Calculated properties

When a complex of one oxygen vacancy and added NH near the boundary between an amorphous SiO<sub>2</sub> film and the underlying amorphous InGaZnO<sub>4</sub> (atomistic model 2) (0.5 Å from interface 2 on the amorphous InGaZnO<sub>4</sub> side) is calculated with r²SCAN (remark: one site in one model; the defect moves or rebonds away from this site; a lower structure may be missing; not checked against measurements), the passivation reaction energy, atom exchange with N<sub>2</sub> and H<sub>2</sub> molecules, negative for an exothermic reaction, with the Fermi level at mid-gap of amorphous InGaZnO<sub>4</sub> is 0.61 eV and the passivation reaction energy ΔE (reactant NH<sub>3</sub>, product H<sub>2</sub>, negative if exothermic), E<sub>F</sub> at amorphous InGaZnO<sub>4</sub> midgap is 1.60 eV.